Calculated properties

[HSE] CaBiF7 (Imma): magnetization M = 0.00 μB per atom
[r²SCAN+U] lithium titanium fluoride (Li2TiF4) (Fd-3m, No. 227) (remark: the magnetic order is undecided): magnetization M = 0.29 μB per atom
[r²SCAN] Tl2AgGaF6 (I4/m): magnetization M = 0.00 μB per atom
[r²SCAN] Ti4Al2CN (P-3m1): magnetization M = 0.00 μB per atom
[GGA-PBE] rubidium silver tantalum selenide (Rb2AgTaSe4) (Fddd, No. 70): magnetization M = 0.00 μB per atom
[r²SCAN+rVV10] scheelite-type HoLiF4 (remark: 4f moments left out): magnetization M = 0.00 μB per atom [observed: saturation moment per atom 1.16 μB (scheelite, 4.2 K)]
[GGA-PBE] calcium silver arsenide (CaAgAs) (P4/nmm, No. 129): magnetization M = 0.00 μB per atom
[r²SCAN+rVV10] nickel boride (NiB) (Cmcm, No. 63): magnetization M = 0.00 μB per atom
[r²SCAN] KAuTl2 (P63/mmc): magnetization M = 0.00 μB per atom
[r²SCAN] MgIrGa intermetallic (I4mm, No. 107): magnetization M = 0.00 μB per atom
[r²SCAN+rVV10] NbSeBr2 (C2/m, No. 12): magnetization M = 0.00 μB per atom
[r²SCAN] lithium aluminum oxide (Li5AlO4) (I-42m, No. 121): magnetization M = 0.00 μB per atom